First-principles data

amorphous form of InGaZnO<sub>4</sub>, In atom (bonded to 5 O; 2.78 Å from the defect) at an O vacancy (charge +2; the missing O was bonded to 2 In, 1 Ga and 1 Zn; nearest metals Ga at 2.1 Å, In at 2.4 Å, Zn at 2.6 Å, In at 2.8 Å and Zn at 3.2 Å) by DFT (r2SCAN) (remark: not checked against measurements; a learned potential made the glass; includes a lasting rearrangement of the glass; without the cell's charged background, about 0.2 eV higher per unit of positive charge; with the core hole its sign may differ) => initial-state ΔBE(In 1s) vs. the In mean in the defect-free film -0.22 eV, initial-state ΔBE(In 1s) vs. the same atom without the defect 0.01 eV
initially bare monoclinic ZrO2(-111), after replacing 6.8 O per nm² by S, 1.33 nm² cell by rev-vdW-DF2//r²SCAN+rVV10 => shift of the vacuum level from the unmodified surface, relative to the potential deep in the slab 1.38 eV